Computed values

1. β-Si₃N₄(0001) with a mixed termination of 6.0 NH₂ nm⁻² and 6.0 NH nm⁻², etch step (*N)2(*NH)SiF + HF(g) + H2O(g) → (*N)2SiF2···*NH2 + H2O(g) (HF adding across the Si-N back bond (to *NH), with H2O as the proton's relay; biaxially strained by -4%), 1.38 nm² slab model: r2SCAN+rVV10 vibrational zero-point term in the energy of co-adsorption of both unreacted molecules 0.14 eV
2. fluorinated monoclinic ZrO2(001), with 7.5 bridging F per nm², etch step *ZrF2 + *O + HF(g) + H2O(g) → *ZrF2-F + *O-H + H2O(g) (HF splitting its H-F bond over ZrF2 and O, with H2O as the proton's relay), 1.07 nm² slab model: r2SCAN+rVV10 vibrational zero-point term in the energy of co-adsorption of both unreacted molecules 0.18 eV, zero-point contribution to ΔE_rxn from separated reactants to separated products 0.10 eV
3. a-SiO₂ with a free-OH surface coverage of 1.4 groups/nm², etch step (*O)2Si(OH)2 + H2O(g) + H2O(g) → (*O)Si(OH)3 + *OH + H2O(g) (H2O breaking the Si-O back bond, with a second H2O as the proton's relay; once the site has reacted with 1 H2O), initial d(Si-O) = 1.61, 1.63, 1.63, 1.64 Å at the reacting Si, 1.61 Å bond broken, cell area 1.45 nm²: r2SCAN+rVV10 (remark: one patch of a glass that a learned potential made; one site of one small amorphous model; the surface is metastable, as it has a lower form) vibrational zero-point term in the energy of co-adsorption of both unreacted molecules 0.22 eV, zero-point contribution to ΔE_rxn from separated reactants to separated products 0.09 eV
4. Si(100)-(2×1), with one NH2 and one H on each dimer, and every NH2 on the same side of the row, etch step (*Si)2(*SiH)Si(NH2) + HF(g) + HF(g) → (*Si)(*SiH)SiF(NH2) + *SiH + HF(g) (HF breaking the Si-Si back bond, with a second HF as the proton's relay), 1.18 nm² cell: r2SCAN+rVV10 vibrational zero-point term in the energy of co-adsorption of both unreacted molecules 0.16 eV, zero-point contribution to ΔE_rxn from separated reactants to separated products 0.03 eV